First-principles data

When a two-dimensional (2D) nanosheet of I6In2Zr [R-3] (1 layer) is calculated with r²SCAN, the IP is 5.69 eV.
We ran r²SCAN on the (110) surface of CdN2Si [I-42d] (10.1 Å film) and found that its IP is 5.71 eV.
We ran HSE on the Sr_i⁰ defect in MnO6SrTe [P312] (27-atom cell) (remark: doubtful: the result may have an error that comes from the set-up or the analysis) and found that its max. displacement of host atoms is 2.753 angstrom.
When the Ga_Si defect in beta-potassium silanide (1 in 8) is calculated with PBEsol+D3, the cell spin magnetic moment is 1 μ_B and the largest local magnetic moment (spin contribution) is 0.477 μ_B.